Computed values

Task: estimate the HSE06@PBE result for the rhombohedral In<sub>2</sub>O<sub>3</sub> (0001) surface (4.9 Å film).
Answer: ionization energy 6.82 eV
Experimentally, In2O3 (Ia-3) has an ionisation energy of 8.15 eV.

Task: estimate the DFT-LDA result for a sheet of CdGeBr6 (space group R3) (3 layers) (remark: doubtful).
Answer: ionization energy 6.77 eV

Q: What does DFT-LDA give for the rhombohedral AlInPSb (11-20) surface (space group R3m, rhombohedral) (8.4 Å film)?
A: The ionization energy is 5.15 eV.

Q: What does HSE06@PBE give for a two-dimensional (2D) nanosheet of rhombohedral ordered GaTe<sub>0.5</sub>Se<sub>0.5</sub> (space group R3m, rhombohedral) (2 layers) (remark: doubtful)?
A: The ionization energy is 5.19 eV.

Q: What does DFT (PBEsol) give for the hexagonal ordered Sn<sub>0.5</sub>Si<sub>0.5</sub>C (11-20) surface (space group P6<sub>3</sub>mc, hexagonal) (8.4 Å film)?
A: The ionization energy is 4.76 eV.

Q: What does PBEsol+D3 give for a sheet of Ga2TeS (space group R3m) (2 layers) (remark: doubtful)?
A: The ionization energy is 5.53 eV.

Q: What does r²SCAN+D3(BJ) give for the rock-salt CdO (001) surface (14.1 Å film)?
A: The ionization energy is 5.01 eV.

Task: estimate the DFT (PBE) result for a sheet of CdHfCl6 (space group R3) (2 layers) (remark: doubtful: the reference from which the result counts may be unsound).
Answer: ionization energy 8.03 eV